Formula, System, Theory, Remark, Result
α-cristobalite SiO2(101) with a surface NH2 density of 4.9 nm⁻², "etch step (*O)SiF3 + HCl(g) → *OH + SiClF3(g) (HCl breaking the last Si-O back bond; once the site has reacted with 2 HF), in-plane cell area of 1.63 nm²", RPBE//r2SCAN+rVV10, "not checked against measurements; a proton is already shared or passed in the adsorbed state; the surface is metastable, as it has a lower form", adsorption energy of the pre-reaction complex (negative if exothermic) -0.39 eV
bare monoclinic HfO2(001), "etch step COF2(g) → COF (on 1 Hf and 1 O) + F (on 2 Hf), with the surface's Hf-O formed, and Hf-O parted (COF2 breaking its C-F bond), 1.06 nm² cell", rev-vdW-DF2//r2SCAN+rVV10, "not checked against measurements; the surface is metastable, as it has a lower form", adsorption energy of the unreacted molecule (negative = exothermic) -0.68 eV; reaction energy ΔEr from the isolated reactants to the product -3.16 eV
Si(100)-2×1 slab with one NH2 on every dimer atom on one side of the row and one H on every dimer atom on the other, "reaction N-H* + Ti(NMe2)4 → N-Ti(NMe2)3* + HNMe2 (first ligand exchange), simulation cell of area 1.18 nm²", HSE06-D3(BJ)//r2SCAN+rVV10, not checked against measurements, energy of adsorption of the unreacted species (exothermic taken as negative) -0.75 eV; reaction energy from separated reactants to separated products -0.67 eV; ΔE_rxn from separated reactants to products still adsorbed on the surface -0.66 eV; energy of desorption of the volatile reaction product -0.01 eV
fluorinated α-Al2O3(0001) with 10.2 F/nm², "ligand transfer F* + NbCl5 → Cl* + NbFCl4, which hands Cl to a top Al atom (originally bonded to 2 O and 2 F), cell area 1.37 nm²", HSE06-D3(BJ)//r2SCAN+rVV10, not checked against measurements; the starting site has a lower form, "adsorption energy of the unreacted molecule (negative = exothermic) -1.40 eV; reaction energy from the separated reactants to the separated products -0.06 eV; reaction energy to the adsorbed products, referenced to the separated reactants, excluding desorption -1.34 eV; energy to desorb the gaseous product 1.28 eV"
β-Si3N4(0001) with 6.0 NH2 and 6.0 NH per nm², "etch step (*N)2(*NH)SiCl + H2O(g) → (*N)2(*NH)Si(OH) + HCl(g) (H2O replacing Cl), 1.50 nm² cell", RPBE//r2SCAN+rVV10, not checked against measurements, adsorption energy of the pre-reaction complex (negative if exothermic) -0.13 eV; reaction energy from separated reactants to separated products -0.01 eV; reaction energy from separated reactants to separated products at the most favorable site found -0.30 eV; E(adsorbed products) − E(separated reactants) 0.18 eV
Si0.5Ge0.5(100) (2×1) reconstruction with one F on each atom of the dimers, "etch step F2(g) → F (on a further Ge) + F (on a further Si), with the surface's Ge-Si parted (the first reaction of F2 near the Si-Ge back bond of (*Ge)SiF3; once the site has reacted with 2 F2), near the site: one Ge atom starts bonded to Si at 2.36, Ge at 2.43, Ge at 2.44, Ge at 2.45 Å, 1.22 nm² cell", HSE06-D3(BJ)//r2SCAN+rVV10, not checked against measurements; one random arrangement of the alloy, adsorption energy of the unreacted molecule (negative = exothermic) -0.04 eV; reaction energy ΔEr from the isolated reactants to the product -7.36 eV
"fluorinated β-Ga2O3(010), with 11.6 F per nm²", "ligand transfer F* + CH3COCl → Cl* + CH3COF, which hands Cl to a top Ga atom (originally bonded to 3 F and 2 O), 1.37 nm² cell", RPBE//r2SCAN+rVV10, "not checked against measurements; the surface is metastable, as it has a lower form", adsorption energy of the unreacted molecule (negative = exothermic) -0.13 eV
GaAs(110) clean surface, "reaction AsH3(g) → AsH2* + H* (dissociative adsorption; AsH2 goes to the Al atom and H to the As atom) at two bonded surface atoms (bare Al and bare As), surface supercell of 1.35 nm²", rev-vdW-DF2//r2SCAN+rVV10, not checked against measurements, "precursor-state adsorption energy before reaction (negative = bound) -0.64 eV; overall reaction energy, from the separated reactants to the product -0.24 eV; energy change from the separated reactants to the product, at the best site located -0.75 eV"
chlorine-terminated Ge(111) surface, "reaction P(SiH3)3(g) + Cl* → P(SiH3)2* + SiH3Cl(g) (exchange with a surface group; the two bonds swap partners) at a surface Ge atom, surface supercell of 1.25 nm²", r2SCAN+rVV10, not checked against measurements, "precursor-state adsorption energy before reaction (negative = bound) -0.31 eV; reaction energy from separated reactants to separated products 0.01 eV; reaction energy to the adsorbed product state, referenced to the separated reactants, before desorption -0.21 eV; desorption energy of the volatile product 0.22 eV"
amorphous HfOF2, "ligand transfer F* + HCl → Cl* + HF, which hands Cl to a top Hf atom (originally bonded to 6 F), 1.39 nm² cell", RPBE//r2SCAN+rVV10, not checked against measurements; one site of one small amorphous model, "adsorption energy of the unreacted molecule (negative = exothermic) -0.06 eV; reaction energy from the separated reactants to the separated products 0.30 eV; reaction energy to the adsorbed products, referenced to the separated reactants, excluding desorption 0.41 eV; energy to desorb the gaseous product -0.10 eV"
α-AlF3(01-12) at its fivefold site, "ligand transfer F* + Si(CH3)3(NMe2) → NMe2* + SiF(CH3)3, which hands NMe2 to a top Al atom (originally bonded to 5 F), 1.92 nm² cell", RPBE//r2SCAN+rVV10, not checked against measurements, "adsorption energy of the unreacted molecule (negative = exothermic) 0.55 eV; reaction energy to the adsorbed products, referenced to the separated reactants, excluding desorption 1.11 eV; net reaction energy including product desorption, relative to the separated reactants, for the lowest-energy surface form found 0.64 eV"
β-ZrF4(100) with one added ZrF4 unit, "ligand transfer F* + AlCl(CH3)2 → CH3* + AlFCl(CH3), which hands CH3 to the added Zr atom (originally bonded to 6 F), 1.54 nm² cell", RPBE//r2SCAN+rVV10, not checked against measurements, "adsorption energy of the unreacted molecule (negative = exothermic) -0.40 eV; net reaction energy including product desorption, relative to the separated reactants, for the lowest-energy surface form found 0.50 eV"
clean GaP(110), "reaction GeH4(g) → GeH3* + H* (dissociative adsorption; GeH3 goes to the Ga atom and H to the P atom) at two bonded surface atoms (bare Ga and bare P), 1.25 nm² cell", HSE06-D3(BJ)//r2SCAN+rVV10, not checked against measurements, "energy of adsorption of the unreacted species (exothermic taken as negative) -0.50 eV; ΔE from reactants at infinite separation to product -0.33 eV; energy of reaction from the separated reactants to the product, minimized over the sites tried -1.09 eV"
"hydroxylated hexagonal La2O3(0001), with 10.0 OH per nm²", "reaction O-La(iPrCp)2* + H2O → O-La(iPrCp)(OH)* + iPrCpH (co-reactant's ligand exchange; following O-H* + La(iPrCp)3 → O-La(iPrCp)2* + iPrCpH; the grafted La is bonded to one O and two OH of the surface), 1.20 nm² cell", ωB97M-V//r2SCAN+rVV10, not checked against measurements, "precursor-state adsorption energy before reaction (negative = bound) -0.74 eV; reaction energy from separated reactants to separated products 1.01 eV; reaction energy at the most stable site found, from separated reactants to separated products 0.34 eV; reaction energy to the adsorbed product state, referenced to the separated reactants, before desorption -0.12 eV; desorption energy of the volatile product 1.12 eV"
InSb(110) clean surface, "reaction H2O(g) → OH* + H* (dissociative adsorption; OH goes to the In atom and H to the Sb atom) at two bonded surface atoms (bare In and bare Sb), surface supercell of 1.80 nm²", RPBE//r2SCAN+rVV10, not checked against measurements, "precursor-state adsorption energy before reaction (negative = bound) -0.33 eV; overall reaction energy, from the separated reactants to the product 0.74 eV"
"fluorinated monoclinic ZrO2(-111), with 18.0 F per nm²", "ligand transfer F* + SiCl3(CH3) → Cl* + SiFCl2(CH3), which hands Cl to a top Zr atom (originally bonded to 5 F and 3 O), 1.33 nm² cell", rev-vdW-DF2//r2SCAN+rVV10, "not checked against measurements; the starting site has a lower form; the surface is metastable, as it has a lower form", "adsorption energy of the unreacted molecule (negative = exothermic) -0.41 eV; reaction energy from the separated reactants to the separated products -0.07 eV; reaction energy to the adsorbed products, referenced to the separated reactants, excluding desorption 0.00 eV; energy to desorb the gaseous product -0.07 eV"
InN(10-10) clean surface, "reaction SiH4(g) → SiH3* + H* (dissociative adsorption; SiH3 goes to the In atom and H to the N atom) at two top atoms that face each other across a trough (bare In and bare N), surface supercell of 1.61 nm²", rev-vdW-DF2//r2SCAN+rVV10, not checked against measurements, "precursor-state adsorption energy before reaction (negative = bound) -0.37 eV; energy change from the separated reactants to the product, at the best site located -1.75 eV"
clean Rh(111), "reaction SiCl4 → SiCl3* + Cl* (dissociative adsorption), surface supercell of 0.99 nm²", r2SCAN+rVV10, not checked against measurements; r2SCAN+rVV10's magnetism here may be an artefact, "precursor-state adsorption energy before reaction (negative = bound) -0.78 eV; overall reaction energy, from the separated reactants to the product -2.64 eV; energy change from the separated reactants to the product, at the best site located -2.78 eV"
pristine rutile SnO2(110), "etch step Br2(g) → Br (on 1 O) + Br (on 1 Sn) (Br2 breaking its Br-Br bond), in-plane cell area of 1.29 nm²", rev-vdW-DF2//r2SCAN+rVV10, not checked against measurements; sensitive to the slab's thickness, adsorption energy of the pre-reaction complex (negative if exothermic) -1.02 eV; energy of the product state with respect to the non-interacting reactants -0.97 eV
adsorbate-free In0.5Ga0.5As(110), "etch step *In + *AsH2 + HF(g) → *In-F + AsH3(g) (HF turning AsH2 into AsH3, with its F going to In; once the site has reacted with 2 HF), in-plane cell area of 1.46 nm²", rev-vdW-DF2//r2SCAN+rVV10, not checked against measurements; the alloy is an ordered stand-in, adsorption energy of the pre-reaction complex (negative if exothermic) -0.48 eV; reaction energy from separated reactants to separated products 0.09 eV; E(adsorbed products) − E(separated reactants) -0.71 eV; E_des of the gaseous product 0.80 eV
"wurtzite ZnO(10-10), hydroxylated with 3.0 nm⁻² terminal OH, 3.0 nm⁻² bridging OH and 3.0 nm⁻² H2O", "reaction O-H* + Sn(NMe2)4 → O-Sn(NMe2)3* + HNMe2 (first ligand exchange), surface supercell of 1.34 nm²", r2SCAN+rVV10, not checked against measurements, "precursor-state adsorption energy before reaction (negative = bound) -1.44 eV; reaction energy from separated reactants to separated products -1.15 eV; reaction energy at the most stable site found, from separated reactants to separated products -1.34 eV; reaction energy to the adsorbed product state, referenced to the separated reactants, before desorption -1.52 eV; desorption energy of the volatile product 0.37 eV"
ScF3(100) at its fivefold site, "ligand transfer F* + BBr3 → Br* + BFBr2, which hands Br to a top Sc atom (originally bonded to 5 F), cell area 1.62 nm²", ωB97M-V//r2SCAN+rVV10, not checked against measurements, "adsorption energy of the unreacted molecule (negative = exothermic) -1.52 eV; reaction energy from the separated reactants to the separated products -0.80 eV; reaction energy to the adsorbed products, referenced to the separated reactants, excluding desorption -2.25 eV; energy to desorb the gaseous product 1.46 eV"
adsorbate-free GaSb(110), "etch step *GaF + HF(g) → *GaF-F + H (on 1 Sb), where F is shared with Ga (HF splitting its H-F bond; once the site has reacted with 1 HF), in-plane cell area of 1.58 nm²", r2SCAN+rVV10, not checked against measurements, adsorption energy of the pre-reaction complex (negative if exothermic) -0.82 eV; energy of the product state with respect to the non-interacting reactants -0.43 eV
"stepped 4H-SiC(0001) surface with bilayer steps, H-terminated except at the reaction site", "reaction SiH3Cl(g) → SiH3* + Cl* (dissociative adsorption) at two neighbouring atoms of a step's edge (bare C and bare C), surface supercell of 2.62 nm²", HSE06-D3(BJ)//r2SCAN+rVV10, not checked against measurements, "precursor-state adsorption energy before reaction (negative = bound) -0.38 eV; overall reaction energy, from the separated reactants to the product -2.29 eV"